- Mo3Ru3Co2 in Pmm2: optPBE-vdW net spin moment 0.1 μB per atom
- FeNiZn4Cd2 in P4/mmm: GGA-PBEsol net spin moment 0.3 μB per atom
- Ag$_{7}$Mo in I4/mmm: HISS (remark: not the ground state) net spin moment 0.0 μB per atom
- Nd2Zr2O7 in C2/m, on the lattice of Gd2Zr2O7: HLE16 net spin moment 0.5 μB per atom
- FeBaS$_{2}$O$_{8}$ in P$\bar{3}$m1, -0.75% [0001] uniaxial strain: r²SCAN0 net spin moment 0.3 μB per atom
- Fe$_{3}$RuTa$_{4}$ in P4/mmm: HSE06 net spin moment 0.5 μB per atom
- Al$_{2}$Co$_{2}$RhRuTi$_{2}$ in P$\bar{4}$m2: TM net spin moment 0.1 μB per atom
- BiNiPt$_{6}$ in P4/mmm: GGA-PBEsol net spin moment 0.2 μB per atom
- Mn$_{6}$BGe$_{2}$ in P$\bar{6}$2m, +1.5% [11$\bar{2}$0] uniaxial strain, lateral dimensions fixed: r²SCAN net spin moment 2.1 μB per atom
- CoRhCaP$_{2}$ in I$\bar{4}$m2, (100) biaxial strain, ε$_{∥}$ = +1.5%, ε$_{⊥}$ = 0: GGA-PBEsol net spin moment 0.1 μB per atom
- RhMnNi2Se8 in C2/m, at 1 GPa: GGA-PBEsol (remark: not the ground state) net spin moment 0.2 μB per atom
- Ni$_{11}$Ir in P$\bar{6}$2m: GGA-PBEsol net spin moment 0.7 μB per atom
- Ni$_{5}$Sc in P6/mmm: r²SCAN net spin moment 0.3 μB per atom
- PtNi$_{2}$ in P$\bar{3}$m1: LDA net spin moment 0.5 μB per atom
- cubic FeLaO$_{3}$ in Pm$\bar{3}$m: LDA net spin moment 0.6 μB per atom [measured: FeLaO3 (orthorhombic perovskite, Pnma): saturation moment per atom 0.0088 μB (single crystal, in a saturating field, weak ferromagnetic moment of canted antiferromagnet)]
- PbCoLa in P4/nmm: LDA net spin moment 0.2 μB per atom
- CrNb$_{2}$B$_{6}$ in P6/mmm, fixed V$_{2}$CrB$_{6}$ cell: GGA-PBEsol net spin moment 0.1 μB per atom
- Co$_{2}$UGe$_{2}$ in I4/mmm, (001) biaxial strain, ε$_{∥}$ = +2.4%, ε$_{⊥}$ = 0: OFR2 (remark: doubtful: the run may have ended in a false, metastable or unconverged electronic or spin state) net spin moment 0.1 μB per atom
- MoFe4Au in F-43m, -2% biaxial strain in the (001) plane: TM (remark: doubtful) net spin moment 1.1 μB per atom
- Co$_{6}$TaHfSc$_{4}$ in I4/mmm: HSE06 net spin moment 0.3 μB per atom
- Rh$_{3}$Mn$_{2}$In in P4/mmm: GGA-PBEsol net spin moment 1.4 μB per atom
- Fe8Co3Pt2Ni3 in Amm2: r²SCAN net spin moment 1.9 μB per atom
- CrSiO3 in Pmma, spins 120° spiral: vdW-DF2 net spin moment 0.0 μB per atom
- ZnEu$_{2}$H$_{6}$ in P$\bar{3}$m1: WC net spin moment 1.5 μB per atom
- Ni$_{14}$CoFe in Amm2: GGA-PBEsol net spin moment 0.8 μB per atom
- Mn2CuNiSe4 in P-42m: WC net spin moment 0.9 μB per atom
- Pd$_{2}$Pt$_{2}$Co in I4/mmm: LDA net spin moment 0.6 μB per atom
- Pt$_{8}$Co$_{2}$MnFe in P$\bar{3}$1m, fixed FeMnCo$_{2}$Ni$_{8}$ cell: HISS net spin moment 1.1 μB per atom
- NiCo$_{7}$Ir$_{2}$ in P3m1, under 20 GPa pressure: LDA net spin moment 1.0 μB per atom
- RhSeSO$_{8}$ in Cm, under 8 GPa pressure: SCAN+rVV10 net spin moment 0.1 μB per atom
- VNiO$_{4}$ in C2/m: r²SCAN net spin moment 0.2 μB per atom
- Ni$_{4}$PdMn in F$\bar{4}$3m, tetrahedral spin order: r²SCAN net spin moment 0.0 μB per atom